compound & space group & case & functional & remark & result \\
\hline
low-density a-InGaZnO$_4$ model with ρ = 5.53 g·cm⁻³ & - & Ga atom (bonded to 4 O; 3.21 Å from the defect) at an O vacancy (charge 0; the missing O was bonded to 2 In and 1 Ga; nearest metals In at 1.5 Å, In at 2.0 Å, Ga at 2.9 Å, Ga at 3.2 Å and In at 3.2 Å) & r²SCAN & such values missed their lab check; a learned potential made the glass & ⁷¹Ga quadrupolar coupling constant C_Q -12.0 MHz; EFG asymmetry parameter η 0.41 \\
HF/α-Al$_2$O$_3$(0001) adsorption system (2.9 molecules nm⁻², initially clean surface) & - & reaction HF(g) → HF(surface, split or whole), 1.37 nm² cell & RPBE//r²SCAN+rVV10 & not checked against measurements & ΔE$_r$ averaged over coverage from 0 to this value -1.97 eV; mean ΔE$_{rxn}$ from 0.7 nm⁻² up to this coverage -1.94 eV \\
Ru(0001), with a quarter layer of O in hcp hollows (2×2) & - & Cl atom (bonded to Ta, and to Ru of the surface; one of 2 alike) of intact adsorbed TaCl5, coverage 0.99 per nm² & r²SCAN+rVV10 & - & bond length d(Cl-Ta) 2.44 angstrom; r(Cl_ads–Ru_surf) 2.50 angstrom; Δz above the uppermost heavy atom of the adsorbate-free surface 1.3 angstrom \\
dissociative electron capture by gaseous RuOF to give RuO + F⁻ & - & - & CCSD(T)//ωB97X-D3(BJ) & not checked against measurements; some of this molecule's thresholds have a large triples correction; a ground state's spin is unsure & thermochemical onset at 0 K 1.50 eV \\
the reaction CuI* → Cu* + I* on Al-terminated θ-CuAl2(001) & - & - & harmonic transition-state theory on RPBE//rev-vdW-DF2 & the saddle has no imaginary mode on a rigid slab; the surface itself rearranges & log10 k$_f$(200 °C) in s⁻¹ 7.5; log10 k$_f$(300 °C) in s⁻¹ 8.3; log10 k$_f$(400 °C) in s⁻¹ 8.9; base-10 logarithm of the reactive sticking coefficient at 300 °C 0.0 \\
intermetallic Ni$_5$Al$_3$ & Cmmm, orthorhombic & 0.2 at.% excess Ni, with the a axis shorter than b & RPBE + dilute-defect thermodynamics & the same calculation in r2SCAN missed its lab check on diffusion in compounds & apparent activation energy of b-axis diffusion at 300 °C, Al vacancy mechanism, formation plus migration 3.01 eV; apparent activation energy of b-axis diffusion at 300 °C, Ni vacancy mechanism, formation plus migration 2.29 eV; E$_a$^eff (Ni_i, b axis, 300 °C), formation + migration 3.60 eV \\
cyclo[C(CF$_3$)CHC(CF$_3$)OSiHO](ads) on Ir(111) & - & - & optB88-vdW//rev-vdW-DF2 & the same calculation in rev-vdW-DF2 missed its lab check & ΔE$_f$ (references: HF(g), CH$_4$(g), H$_2$O(g), SiH$_4$(g), H$_2$(g)) 5.39 eV \\
conversion of [SbCl$_2$(OH)$_2$]⁻ to [SbCl$_3$(OH)]⁻ in water that consumes one Cl⁻ and one H⁺ and releases one H$_2$O & - & - & ωB97M-V/SMD//B3LYP-D4 with 12 explicit outer waters plus a DLPNO-CCSD(T) correction found without them & not checked against measurements, and ωB97M-V/SMD's mean absolute error on binding constants is 1.8 log units & log K at 25 °C 2.5 \\
bare Co(0001) & - & surface Co atom (bonded to H and 9 Co, and to Si of the adsorbate; 0.1 Å above the adsorbate-free surface's top heavy atom) beside reacted SiHCl3 (split into Cl2Si (on Co), H (on Co) and Cl (on Co)), coverage 1.19 per nm² & r²SCAN ΔSCF on r²SCAN+rVV10 geometries & its lab check passed, but had no case like this; its calibration, in a metal, may not carry over; other products may be lower; about the mean of a spin-split line & binding energy of the Co 2p3/2 photoemission line (zero at the Fermi level, calibrated using one measured line) 778.35 eV \\
monoclinic HfO$_2$ & P2$_1$/c, monoclinic & C on the O site ($\mathrm{C_{O}}$), on the O site with 3 Hf neighbours at a mean 2.08 Å, net spin 0 μB at charge +4 and 1 μB at charge +3, in a metastable form at charge +3 & HISS & it has rearranged away from the named sites; such barriers missed their lab check, and real ones can be far lower & Marcus barrier for electron capture in charge state +4 0.45 eV \\
gaseous W(PF3)5 & - & - & PBE0-D3(BJ) & - & molecular dipole moment 2.03 D; ε$_{HOMO}$ -7.56 eV; computed E$_{LUMO}$ − E$_{HOMO}$ 3.88 eV; E$_{ZPVE}$ 142.0 kJ mol⁻¹; entropy at 298 K and standard pressure 729 J/(mol K); calculated harmonic wavenumber of the strongest IR absorption band 919 cm^-1 \\
process BiCl(g) + e⁻ → Bi⁺(g) + Cl(g) + 2e⁻ & - & - & PBE0-D3(BJ)//ωB97X-D3(BJ) & not checked against measurements; an atom's spin-orbit lowering may be too small & thermochemical onset at 0 K 10.50 eV \\
3C-SiC & - & silicon–carbon divacancy ($\mathrm{V_{Si}}$–$\mathrm{V_{C}}$), 3C polytype, charge +1, spin 3/2, about C3v symmetry, nucleus: Si with 4 C at 1.84 to 1.89 Å, 1.84 Å from the atom with the most spin, mean of 6 alike & DD-PBE0 on HSE06 geometries & a state with opposed spins is lower; not HSE06's ground state; the isotropic part lacks core polarization & A$_{iso}$(²⁹Si) 9.96 MHz; anisotropic ²⁹Si hyperfine constant b (A∥ = a + 2b) 0.19 MHz \\
hydroxylated (0001) surface of wurtzite ZnO with 5.6 bridging OH groups per nm² & - & C atom (in C2H5Zn; bonded to 3 H and C) of the adsorbed product of the step O-H* + ZnEt2 → O-ZnEt* + C2H6, coverage 0.92 per nm² & r²SCAN on r²SCAN+rVV10 geometries & the slab has an unscreened polarization field; the product may have lower forms & net Bader charge of the carbon atom in the ground state 0.05 e; q$_{Bader}$(C) with the core hole (hole charge included) -1.06 e; number of electrons gained by the adsorbate on core-hole formation from Bader analysis, which overestimates the charge transfer 0.15 \\
nickel silicide (NiSi) & Pnma, orthorhombic & N in an interstitial position ($\mathrm{N_{i}}$) & RPBE + defect scattering theory & not checked against measurements & average residual resistivity per at.% over crystal directions, dilute limit 22.2 μΩ cm per at.% \\
gas-phase dissociative ionization e⁻ + ZrMe(OMe) → ZrMe + OCH3⁺ (rearranged) + 2 e⁻ & - & - & r²SCAN-D4//ωB97X-D3(BJ) & not checked against measurements; a ground state's spin is unsure & thermochemical onset at 0 K 12.35 eV \\